TlFeAlF6 (C2); HSE06; theoretical minimum vertical gap between the valence and conduction bands: 4.01 eV; theoretical energy gap including spin-orbit interaction: 3.84 eV
Y6AsTe5 (#12); r2SCAN+rVV10; imaginary dielectric function ε2 (interband only) at 3 eV: 3.0; imaginary dielectric function ε2 (interband only) at 5 eV: 9.5